First-principles data

SnS, doped with 10^16.3 cm⁻³ K, grown at 300 °C with anion share 0.7 / VASP (PBEsol with hybrid band edges) (remark: an upper limit) / log10 of the compensating charge concentration in cm⁻³: 12
annealed B-doped Si (B content 10^20.34 cm⁻³, growth temperature 750 °C, hydrogen pressure during growth 10^0 bar, annealing temperature 500 °C) / HSE (25% exact exchange in Si, 33% in Ge) defect energies in mass action (remark: an upper limit) / log10 of the compensating charge concentration in cm⁻³: 12
WSe2, doped with 10^20.7 cm⁻³ Ta, grown at 900 °C with anion share 0.5 / VASP (PBEsol) (remark: an upper limit) / log10 of the compensating charge concentration in cm⁻³: 12
solid solution of 10 mol% SnSe in SnS, Na-doped at a level of 10^18.55 cm⁻³, after growth at 300 °C with anion share 0.85 / our DFT code (r²SCAN) (remark: an upper limit) / log10 of the compensating charge concentration in cm⁻³: 12